Calculated properties

Formula, Symmetry, System, Method, Computed smallest direct gap [eV]
Lu2S3, Pnma, on the lattice of Sb2S3, rev-vdW-DF2, 1.613